{"compound": "a-InGaZnO4 at a low density of 4.75 g/cm³", "system": "O atom (bonded to 2 In and 1 Ga; 2.91 Å from the defect) at an O vacancy holding one H (charge +1; as H on metal; the missing O was bonded to 2 Ga and 1 Zn; nearest metals Ga at 1.7 Å, Ga at 1.9 Å, Zn at 2.3 Å, Ga at 3.6 Å and In at 3.8 Å)", "method": "LAK on r2SCAN geometries", "remark": "such values missed their lab check; a learned potential made the glass", "C_Q (e²qQ/h) of ¹⁷O [MHz]": 4.48}